| formula | space group | method | result |
|---|---|---|---|
| ZrNiSi | P-62m, #189 | DFT (PBEsol) | elastic constant C33 287.8 GPa; elastic constant C44 129.8 GPa; Poisson's ratio (Hill average) 0.290; longitudinal speed of sound in a polycrystal 6.523 km/s; transverse speed of sound in a polycrystal 3.546 km/s; elastic Debye temperature 481.8 K |
| WVRh6 | P-6m2, #187 | DFT (PBEsol) | elastic constant C33 583.3 GPa; elastic constant C44 133.9 GPa; Poisson's ratio (Hill average) 0.280; longitudinal speed of sound in a polycrystal 6.279 km/s; transverse speed of sound in a polycrystal 3.473 km/s; elastic Debye temperature 483.2 K |
| Y4Rh3Pd | P4/mmm, #123 | HSE06 hybrid DFT | elastic constant C33 184.0 GPa; elastic constant C44 39.40 GPa; Poisson's ratio (Hill average) 0.330; longitudinal speed of sound in a polycrystal 4.584 km/s; transverse speed of sound in a polycrystal 2.308 km/s; elastic Debye temperature 282.8 K |
| Nb4ZnGeC2 | P-6m2 | DFT (PBEsol) | elastic constant C33 257.8 GPa; elastic constant C44 127.8 GPa; Poisson's ratio (Hill average) 0.267; longitudinal speed of sound in a polycrystal 6.423 km/s; transverse speed of sound in a polycrystal 3.620 km/s; elastic Debye temperature 495.5 K |
| TiZrCGe | P-6m2 | DFT (PBEsol) | elastic constant C33 282.8 GPa; elastic constant C44 117.7 GPa; Poisson's ratio (Hill average) 0.235; longitudinal speed of sound in a polycrystal 6.813 km/s; transverse speed of sound in a polycrystal 4.011 km/s; elastic Debye temperature 541.8 K |
| dolomite-type SrMgC2O6 | - | DFT (PBEsol) | elastic constant C33 92.43 GPa; elastic constant C44 30.98 GPa; Poisson's ratio (Hill average) 0.315; longitudinal speed of sound in a polycrystal 6.326 km/s; transverse speed of sound in a polycrystal 3.286 km/s; elastic Debye temperature 486.1 K |
| Ti2Ru3 | I4/mmm, #139 | DFT (PBEsol) | elastic constant C33 405.3 GPa; elastic constant C44 97.51 GPa; Drude plasma energy (mean over directions) 4.320 eV; Drude plasma energy (in the basal plane) 4.754 eV; Drude plasma energy (along c) 3.285 eV; resistivity times mean free path, ρλ (mean over directions) 10.42 10⁻¹⁶ Ω m² |
| NbMoCu6 | P4/mmm, #123 | HSE06 hybrid DFT | elastic constant C33 196.5 GPa; elastic constant C44 112.7 GPa; Poisson's ratio (Hill average) 0.359; longitudinal speed of sound in a polycrystal 5.188 km/s; transverse speed of sound in a polycrystal 2.435 km/s; elastic Debye temperature 347.1 K |
| ordered In0.25Ga0.75P0.5As0.5 | P-4m2, #115 | r2SCAN meta-GGA | elastic constant C33 120.3 GPa; elastic constant C44 55.26 GPa; Poisson's ratio (Hill average) 0.250; Vickers hardness (empirical estimate) 6.755 GPa; longitudinal speed of sound in a polycrystal 5.243 km/s; transverse speed of sound in a polycrystal 3.026 km/s |
| Ti2RhPtGa2 | P-6m2 | DFT (PBEsol) | elastic constant C33 240.2 GPa; elastic constant C44 25.78 GPa; Poisson's ratio (Hill average) 0.371; longitudinal speed of sound in a polycrystal 4.934 km/s; transverse speed of sound in a polycrystal 2.236 km/s; elastic Debye temperature 307.4 K |
| Sc2ZrZn6 | P6/mmm, #191 | DFT (PBEsol) | elastic constant C33 124.5 GPa; elastic constant C44 60.24 GPa; Poisson's ratio (Hill average) 0.233; longitudinal speed of sound in a polycrystal 5.304 km/s; transverse speed of sound in a polycrystal 3.131 km/s; elastic Debye temperature 404.7 K |
| YOs2Al2B | P4/mmm, #123 | r2SCAN meta-GGA | elastic constant C33 284.7 GPa; elastic constant C44 71.97 GPa; Poisson's ratio (Hill average) 0.246; longitudinal speed of sound in a polycrystal 5.818 km/s; transverse speed of sound in a polycrystal 3.378 km/s; elastic Debye temperature 443.1 K |
| Al3BN2P2 | P-4m2, #115 | DFT (PBEsol) | elastic constant C33 209.7 GPa; elastic constant C44 121.1 GPa; Poisson's ratio (Hill average) 0.249; Vickers hardness (empirical estimate) 13.77 GPa; longitudinal speed of sound in a polycrystal 9.637 km/s; transverse speed of sound in a polycrystal 5.573 km/s |
| CdInPTe | R3m | r2SCAN meta-GGA | elastic constant C33 99.90 GPa; elastic constant C44 17.87 GPa; Poisson's ratio (Hill average) 0.313; longitudinal speed of sound in a polycrystal 3.895 km/s; transverse speed of sound in a polycrystal 2.031 km/s; elastic Debye temperature 217.7 K |
| Hf6C | P-31m, #162 | DFT (PBEsol) | elastic constant C33 221.9 GPa; elastic constant C44 68.56 GPa; Poisson's ratio (Hill average) 0.262; longitudinal speed of sound in a polycrystal 4.093 km/s; transverse speed of sound in a polycrystal 2.326 km/s; elastic Debye temperature 285.7 K |
| La4Al2O | I4/mmm, #139 | DFT (PBEsol) | elastic constant C33 70.96 GPa; elastic constant C44 2.69 GPa; Poisson's ratio (Hill average) 0.391 |